RPBE//rev-vdW-DF2 predicts that an adsorbed layer of CH3C on Si-terminated CoSi2(111) (periodic surface cell of 1.12 square nanometres) (remark: not checked against measurements; the surface itself rearranges; lies above a mixture of thinner and denser layers in rev-vdW-DF2) has a ΔEf per adsorbate at 2.7 nm^-2 vs. CH4(g) and H2(g), mean of 3.01 eV and a ΔEf per adsorbate at 4.5 nm^-2 vs. CH4(g) and H2(g), mean of 2.96 eV.